DFT results

GeSi3O8 [C2/m] (on the lattice of SnSi3O8) was studied in PBE, where its orientationally averaged effective hole mass (harmonic average) equals 1.358 m0.
Within PBEsol, cubic perovskite CsCdF3 [Pm-3m] (remark: doubtful) is found to have an orientationally averaged effective hole mass (harmonic average) of 1.017 m0.
Within PBE, InGaScAlO6 [R3] (-3% uniaxial strain along [0001]) (remark: doubtful) is found to have an orientationally averaged effective hole mass (harmonic average) of 2.148 m0.
Mo3WSeTe7 [P3m1, #156] (under biaxial strain of -0.75% in the (0001) plane) was studied in r2SCAN+rVV10, where its orientationally averaged effective hole mass (harmonic average) equals 1.540 m0, its E(ε) − E(0) equals 1.462 meV/atom and its mean in-plane stress (negative in compression) equals -1.263 GPa.